| Crystal | Space group | Case | Theory | Surface energy [J/m2] |
|---|---|---|---|---|
| magnesium vanadium oxide MgVO2 | R-3m, No. 166 | (10-14) surface, MgVO2-terminated, with MgVO2 beneath | r2SCAN+U | 1.26 |
| barium nickel rhodium oxide Ba2NiRhO6 | Fm-3m, No. 225 | (110) surface, terminated by 2 O, with Ba2NiRhO2 beneath | r2SCAN+U | 1.07 |
| Mg3Au2Sn | P4/mmm | (001) surface, ending in half a plane of Sn over Mg | r2SCAN | 0.70 |
| C40H26K2O8 | C2/c, No. 15 | (100) surface, terminated by half a plane of KH, with O beneath | r2SCAN+rVV10 | 0.65 |
| NSY2 | R-3m, No. 166 | (0001) surface, terminated by half a plane of S, with Y beneath | r2SCAN | 1.62 |
| Mo-Al compound MoAl12 | Im-3, No. 204 | (100) surface, terminated by 4 Al, with MoAl4 beneath | r2SCAN | 1.26 |
| bismuth palladium oxide Bi2PdO4 | P4/ncc, No. 130 | (110) surface, terminated by half a plane of Bi, with 2 O beneath | r2SCAN | 0.65 |
| zirconium selenide Zr2Se | Pnnm, No. 58 | (010) surface, terminated by Se (out of ZrSe), with Zr, Zr (out of ZrSe), Se, Zr, Zr2Se, Zr, Zr, Zr2Se, Zr, Se, ZrSe, Zr, Zr, ZrSe and Se beneath | r2SCAN | 1.39 |
| anti-NiAs-type BRh | - | (10-10) surface, Rh-terminated, with 2 B beneath | r2SCAN | 2.57 |
| strontium manganese iron nitride Sr8Mn2FeN8 | C2/m, No. 12 | (110) surface, Sr-terminated, with N beneath | r2SCAN | 0.80 |
| Na6(PO4)2·H2O | C2/c | (001) surface, ending in O over Na | r2SCAN | 0.52 |
| cubic Laves phase Al2Lu | - | (100) surface, terminated by half a plane of Lu, with 2 Al beneath | r2SCAN | 1.57 |
| calcium beryllium arsenide CaBe2As2 | P-3m1, No. 164 | (0001) surface, Be-terminated, with As beneath | r2SCAN | 0.56 |
| strontium bismuth oxide Sr2Bi2O5 | P2_1/m, No. 11 | (100) surface, O-terminated, with Bi beneath | r2SCAN | 0.18 |
| strontium lanthanum bismuth sulfide SrLaBi2S6 | P2_1/c, No. 14 | (011) surface, S-terminated, with S and Bi beneath | r2SCAN+rVV10 | 0.65 |
| scandium iridium oxide Sc3IrO | Cmcm, No. 63 | (100) surface, Sc3IrO-terminated, with Sc3IrO beneath | r2SCAN | 1.47 |
| Mg5Zn2 | C2/c | (001) surface, ending in Mg over Zn | r2SCAN | 0.87 |
| vanadium boride V3B2 | P4/mbm, No. 127 | (100) surface, terminated by half a plane of V, with B beneath | r2SCAN | 4.13 |
| C3N2Zr6 | C2/m, No. 12 | (001) surface, terminated by half a plane of N, with 3 Zr beneath | r2SCAN | 2.40 |
| chalcopyrite N2SiZn | - | (101) surface, terminated by half a plane of N, with Zn beneath | r2SCAN | 2.90 |
| pseudowollastonite-type GeO3Sr | C2/c, No. 15 | (110) surface, terminated by half a plane of SrO2, with O beneath | r2SCAN | 0.77 |
| Sr5Ta5O17 | Pnnm | (010) surface, ending in Sr over O | r2SCAN | 0.57 |
| B4S7Sr | Pmn2_1, No. 31 | (010) surface, terminated by 2 S, with SrB2S beneath | r2SCAN | 0.41 |
| PrSn2 | Cmmm | (001) surface, ending in half a plane of Pr2Sn over 3 Sn | r2SCAN | 1.03 |